Fe on Ti's site in anatase TiO2 (I41/amd) (charge +2, spin 2, about Cs symmetry, nucleus: Ti with 6 O at 1.89 to 2.03 Å, 3.02 Å from the atom with the most spin) was studied in HSE06 hybrid DFT (remark: not checked against measurements; a lower, rearranged state exists; the sign means little, as η is near 1), where its ⁴⁷Ti quadrupolar coupling constant equals -8.40 MHz and its asymmetry parameter η equals 0.94.